We ran DD-PBE0 on HSE06 geometries on a vacant P site (VP) in GaP (gallium phosphide) (charge -2, spin 1/2, about C2 symmetry, nucleus: P with 4 Ga at 2.34 to 2.41 Å, 2.41 Å from the atom with the most spin, mean of 2 alike) (remark: this charge is never the stable one; the isotropic part lacks core polarization) and found that its isotropic hfcc a(³¹P) is 81.3 MHz and its dipolar ³¹P hyperfine coupling T (A∥ = A_iso + 2T) is 10.2 MHz.
When P on Si's site next to interstitial H in 4H-SiC in P63mc (4H polytype, charge +1, spin 1/2, on the hexagonal site of Si, about C3v symmetry, nucleus: P with 1 H at 1.75 Å and 3 C at 1.77 Å, part of the defect and with the most spin) is calculated with PBEsol on HSE06 geometries (remark: this charge is never the stable one; the isotropic part lacks core polarization; in a test radical the isotropic part was over 25% off the all-electron value), the isotropic hfcc a(³¹P) is 340 MHz and the dipolar ³¹P hyperfine coupling T (A∥ = A_iso + 2T) is 169 MHz.
When the P–N complex (PSi–NO) in α-quartz silica in P3₂21, trigonal (charge -1, spin 1/2, about C1 symmetry, nucleus: P with 1 N at 1.56 Å and 3 O at 1.65 to 1.79 Å, part of the defect and with the most spin) is calculated with r²SCAN on HSE06 geometries (remark: this charge is never the stable one; the isotropic part lacks core polarization), the isotropic hfcc a(³¹P) is 2811 MHz and the dipolar ³¹P hyperfine coupling T (A∥ = A_iso + 2T) is 136 MHz.
When P on Si's site next to interstitial H in β-Si3N4 in P63/m (charge +1, spin 1/2, about C1 symmetry, nucleus: P with 4 N at 1.65 to 1.66 Å, part of the defect, 3.11 Å from the atom with the most spin) is calculated with DD-PBE0 on HSE06 geometries (remark: this charge is never the stable one; the isotropic part lacks core polarization), the isotropic hfcc a(³¹P) is 1.84 MHz and the dipolar ³¹P hyperfine coupling T (A∥ = A_iso + 2T) is 1.56 MHz.